Task: estimate the PBE result for the (110) Al2Ru surface (space group I4/mmm) (13.4 Å film).
Answer: average distance from each atom to its closest neighbor 2.574 Å, distance between the top and bottom atomic planes of the slab 11.24 Å and shortest interatomic distance 2.525 Å

Task: estimate the PBEsol result for the (001) Ni3Fe2Mn surface (space group P2/m) (12.2 Å film).
Answer: average distance from each atom to its closest neighbor 2.434 Å, distance between the top and bottom atomic planes of the slab 10.25 Å and shortest interatomic distance 2.419 Å